Simulation summary

Crystal & Symmetry & Case & Functional & Remark & Result \\
\hline
underdense amorphous InGaZnO$_4$ of density 5.24 g/cm³ & - & In atom (neighbours O at 2.05, 2.08, 2.11, 2.24 and 2.26 Å; nearest metal In at 2.99 Å; 4.43 Å from the defect) at an O vacancy holding one H (charge 0; as H on metal; the missing O was bonded to 2 In and 2 Zn; nearest metals In at 1.8 Å, In at 2.2 Å, Zn at 2.3 Å, Zn at 2.5 Å and Ga at 4.0 Å) & r²SCAN & not checked against measurements; a learned potential made the glass; this method's Ga and In couplings were 30 to 70% too small in two measured radicals; the isotropic part lacks core polarization; this form is never the stable one in HSE06 & isotropic ¹¹⁵In hyperfine coupling 70.4 MHz; principal ¹¹⁵In hyperfine value (smallest in size) 68.0 MHz; principal ¹¹⁵In hyperfine value (middle in size) 68.5 MHz; principal ¹¹⁵In hyperfine value (largest in size) 74.8 MHz \\
a-In–Ga–Zn–O with cation ratio In:Ga:Zn = 1:3:6 & - & Zn atom (with a share of the trapped electrons; neighbours O at 1.92, 2.17 and 2.19 Å; nearest metal Ga at 2.45 Å; 1.56 Å from the defect) at an O vacancy (charge 0; the missing O was bonded to 1 Ga and 2 Zn; nearest metals Zn at 1.6 Å, Ga at 1.6 Å, Zn at 2.2 Å, Zn at 2.6 Å and Ga at 3.3 Å) & HSE06 on r2SCAN geometries & such values missed their lab check; a learned potential made the glass & quadrupole coupling C_Q of ⁶⁷Zn -29.0 MHz; field-gradient asymmetry η 0.81 \\
SiCl$_2$I$_2$ on Si-terminated h-MoSi$_2$(10$\bar{1}$1) & - & - & optB88-vdW//rev-vdW-DF2 & the same calculation in rev-vdW-DF2 missed its lab check & adsorption energy (negative if bound) -0.77 eV; formation energy (against HCl(g), SiH4(g), HI(g) and H2(g)) -3.72 eV \\
(100)-oriented silicon with 13.5 × 10¹⁴ fluorine atoms/cm² added to its bare p(2×2) asymmetric-dimer surface & - & one impact of a neutral 25 eV Ar atom, incident along the normal, aimed at a point 0.1 Å from the middle of the widest gap between the top atoms, on a line that passes 1.44 Å from F 0.5 Å below the top and 0.89 Å from Si 3.5 Å below the top, slab at 0 K, at the moment of the greatest force on the projectile & r²SCAN & not checked against measurements; one trajectory, not a mean & potential energy (relative to the slab at rest and the projectile far away) 14.50 eV \\
bare m-HfO$_2$($\bar{1}$11) & - & band of the symmetric C-H stretch of CH3 bonded to N (one mode per cell) at the reacting site after the step SiMe3(NMe2) → SiMe3* + NMe2*, lateral cell size 1.3 nm² & PBEsol & such values missed their lab check in r2SCAN+rVV10; the product may have lower forms & harmonic wavenumber 2886 cm-1 \\
a-In–Ga–Zn–O with cation ratio In:Ga:Zn = 4:2:3 & - & In atom (bonded to 6 O; 3.85 Å from the defect) at interstitial H (charge -1; as a hydroxyl; nearest metals Zn at 2.4 Å, In at 2.6 Å, In at 2.6 Å, In at 3.0 Å and In at 3.0 Å) & HSE06 on r2SCAN geometries & such values missed their lab check, which had only other elements; a learned potential made the glass; it may ionize in a larger cell; metals trap two of the electrons, and in HSE06 such forms are almost never as stable as charge +1; includes a lasting rearrangement of the glass & quadrupole coupling C_Q of ¹¹⁵In -238 MHz \\
a-In–Ga–Zn–O with cation ratio In:Ga:Zn = 2:1:1 & - & O atom (bonded to 4 In; 3.02 Å from the defect) at interstitial H (charge -1; as H on metal; nearest metals In at 1.8 Å, Ga at 2.4 Å, In at 2.6 Å, In at 3.2 Å and Zn at 3.4 Å) & r²SCAN & not checked against measurements; a learned potential made the glass; usually not the lowest form at this charge; includes a lasting rearrangement of the glass; without the cell's charged background, about 0.2 eV higher per unit of positive charge; with the core hole its sign may differ & initial-state O 1s binding-energy shift (relative to its element's mean in the defect-free film) 0.14 eV; initial-state O 1s binding-energy shift (relative to the same atom without the defect) -0.10 eV \\
Ni$_2$VAl & Fm$\bar{3}$m & crystal structure from r2SCAN & r²SCAN & the lattice has imaginary phonons at 295 K in one or more functionals & mean Fermi velocity 2.86 ×10⁵ m/s \\
bixbyite In2O3 & Ia-3 & P on O's site, charge +1, atom: P with 1 O at 1.70 Å and 3 In at 2.34 to 2.53 Å, part of the defect & PBEsol ΔSCF on r2SCAN geometries & such values missed their lab check, which had only other elements & core-level P 2p binding-energy shift (relative to P on In's site at charge +2) -4.14 eV \\
zirconium disilicide (ZrSi$_2$) & Cmcm & Cl on the Si site, Si 4c site with nearest-neighbor Si at 2.60 Å & r2SCAN + defect scattering theory & not checked against measurements & residual resistivity in the dilute limit (averaged over directions) 51.5 μΩ cm per at.%; residual resistivity in the dilute limit (along a) 23.5 μΩ cm per at.%; residual resistivity in the dilute limit (along b) 117 μΩ cm per at.%; residual resistivity in the dilute limit (along c) 14.6 μΩ cm per at.% \\
a-SiO$_2$ (4.1 OH/nm²) & - & F atom (bonded to Si; accepting an H bond from O) of intact adsorbed SiF2, adsorbate coverage of 0.69 per nm² & r2SCAN+rVV10 & one small patch, and a learned potential made the glass; the surface is metastable, as it has a lower form; at best metastable, as a reacted form is lower & bond length F-Si 1.68 Å; hydrogen-bond length from H to its acceptor (accepted from O) 1.87 Å; height above the adsorbate-free surface's top heavy atom 1.1 Å \\
GeS$_2$ with an amorphous structure & - & one H2 molecule, at rest in the deepest energy well of a single cell, centered 3.12 Å from the closest atom of the undisturbed matrix, with a closest contact of 2.98 Å between H and S & r2SCAN+rVV10 & a learned potential made the glass & Bader charge of the molecule -0.02 e; bond length in the molecule 0.749 Å; largest displacement of an atom of the glass 0.14 Å; strain energy of the glass 0.01 eV \\
polar o-HfO$_2$ co-doped on the cation sublattice with Y (12.5%) and Nb (12.5%) & - & no applied stress, random alloy modelled by one Hf$_{24}$Y$_4$Nb$_4$O$_{64}$ SQS, single-domain, axis convention: 1 the longest axis, 3 parallel to P on the fluorite-referenced branch & PBEsol & not checked against measurements & elastic constant C44 84 GPa; elastic constant C55 82 GPa; elastic constant C66 122 GPa \\
single layer of SnS-type GeS & - & at +2% strain along the zigzag axis with the other axis held, in a form with no polar shift, on the polar form's lattice & PBEsol & not checked against measurements & energy relative to the polar form 98.61 meV per 4-atom cell \\
alpha-Al2O3 & R-3c & C on Al's site next to interstitial O, charge -3, C1 symmetry, local vibrational mode: the 3rd highest of 3 & RPBE at r2SCAN's lattice & its lab check passed, but had no case like this & harmonic wavenumber 985 cm-1 \\
the gas-phase dissociation Mn(MeCp)(CO)3 → Mn(MeCp)(CO)2 + CO & - & - & PBE0-D3(BJ)//ωB97X-D3(BJ) & not checked against measurements; the double hybrid and the other functionals disagree; a ground state's spin is unsure & bond dissociation energy at 0 K 2.05 eV \\